We ran RPBE on a W self-adatom on W(110) with 25 at.% Pt in the outermost layer (remark: not checked against measurements; the added element's arrangement is assumed) and found that its minimum activation energy for surface diffusion by hopping is 1.409 eV and its adatom–surface atom exchange barrier, E_ex is 0.963 eV.
We ran r2SCAN + SOC on tetragonal InRuSc2 (space group #123) (remark: not checked against measurements) and found that its a-axis ρ₀λ figure of merit in the constant-mean-free-path approximation is 23.9 ×10⁻¹⁶ Ω m², its (ρ₀λ)_c, constant mean free path is 12.4 ×10⁻¹⁶ Ω m² and its direction-averaged ρ₀λ product (constant mean free path approximation) is 18.3 ×10⁻¹⁶ Ω m².